crystal, system, theory, remark, result
InGaZnO₄ (amorphous), "In atom (with a share of the trapped electrons; neighbours O at 2.15, 2.17, 2.27 and 2.35 Å; nearest metal Zn at 2.69 Å; 3.96 Å from the defect) at interstitial H (charge -1; as a hydroxyl; nearest metals Ga at 2.3 Å, Ga at 2.4 Å, Ga at 2.7 Å, Zn at 2.7 Å and Zn at 2.7 Å)", r2SCAN meta-GGA, "a learned potential made the glass; the structure isn't a minimum in HSE06; it may ionize in a larger cell; metals trap two of the electrons, and in HSE06 such forms are almost never as stable as charge +1; includes a lasting rearrangement of the glass", defect-induced increase in the s-electron population of the atom's sphere 0.17
a-SiO₂ (4.1 OH/nm²), "reaction [C6H4N3]* + RuO4 → [C6H4N3]O2RuO2* at a full inhibitor layer of benzotriazole (bound by benzotriazole + OH* → C6H4N3* + H2O; 2.1 per nm²), 1.45 nm² supercell", r2SCAN+rVV10, one patch of a glass that a learned potential made; the slab has a lower form, shorter of the two C-O distances involved in the reaction at the transition state 1.94 Å; larger reactive C-O separation at the transition state 2.09 Å